formula & system & method & remark & O 1s XPS binding energy shift (initial-state approximation) referenced to the mean of all O sites in the defect-free film [eV] & O 1s binding energy shift in the initial-state approximation, relative to the same atom without the defect [eV] \\
\hline
non-crystalline Ga-Zn oxide of metal composition Ga:Zn = 2:1 & O atom (of a hydroxyl; neighbours Ga at 1.86 Å (which has 4 O), Ga at 2.00 Å (5 O); H at 0.979 Å; 0.98 Å from the defect) at interstitial H (charge -1; as a hydroxyl; nearest metals Ga at 2.4 Å, Ga at 2.6 Å, Ga at 2.9 Å, Zn at 3.0 Å and Ga at 3.1 Å) & r²SCAN & not checked against measurements; a learned potential made the glass; metals trap two of the electrons; without the cell's charged background, about 0.2 eV higher per unit of positive charge; with the core hole its sign may differ & 0.96 & 0.62 \\